{"formula": "amorphous Ga-Zn oxide (Ga:Zn = 5:1)", "case": "Ga atom (bonded to 5 O; 3.80 Å from the defect) at interstitial H (charge -1; as H on metal; nearest metals Ga at 1.7 Å, Ga at 1.8 Å, Ga at 2.8 Å, Ga at 3.0 Å and Ga at 3.6 Å)", "xc": "HSE06 on r2SCAN geometries", "remark": "such values missed their lab check; a learned potential made the glass; usually not the lowest form at this charge; includes a lasting rearrangement of the glass", "⁷¹Ga NMR quadrupolar coupling parameter C_Q [MHz]": 18.2}
{"formula": "reaction of water with Ge(OH)₃-OSiH₃ (SiGe oxide cluster model) that breaks the Ge–O bond in aqueous solution", "case": "1 extra explicit H2O, pure water, associative mechanism", "xc": "DLPNO-CCSD(T)/CBS//B3LYP-D4 plus ωB97M-V/SMD solvation", "remark": "this method missed its lab check; the change with temperature is unreliable", "log₁₀(k_TST/s⁻¹) per bond (pure H₂O, 80 °C)": -3.1, "log₁₀(k_TST/s⁻¹) per bond (pure H₂O, 160 °C)": -1.8}
{"formula": "bare, unpassivated (1̄11) surface of the monoclinic polymorph of ZrO₂", "case": "surface Zr atom (bonded to 6 O, and to C and F of the adsorbate; 1.3 Å below the adsorbate-free surface's top heavy atom) beside intact adsorbed hexafluorobutadiene, coverage = 0.75/nm2", "xc": "r2SCAN ΔSCF on r2SCAN+rVV10 geometries", "remark": "its lab check passed, but had no case like this; at best metastable, as a reacted form is lower; less sure for a transition metal in a compound", "Zr 3d5/2 core-level shift with respect to the substrate line [eV]": -0.29, "initial-state contribution to the substrate-referenced zirconium 3d5/2 binding-energy shift [eV]": -0.23, "core-hole screening contribution to the Zr 3d5/2 BE shift relative to the substrate signal [eV]": -0.06}
{"formula": "HfSiO4", "sg": "I41/amd", "case": "Mn on Hf's site, charge +2, spin 5/2, about Cs symmetry, nucleus: O with 1 Si at 1.64 Å and 1 Hf at 2.15 Å, 2.83 Å from the atom with the most spin, mean of 2 alike", "xc": "PBEsol on HSE06 geometries", "Fermi contact hyperfine coupling a_iso of ¹⁷O [MHz]": -7.16, "uniaxial hyperfine constant b of the oxygen-17 nucleus (A∥ = a + 2b) [MHz]": -15.7, "quadrupolar coupling constant χ of oxygen-17 [MHz]": -6.87, "Voronoi spin population of the atom [electrons]": 0.504}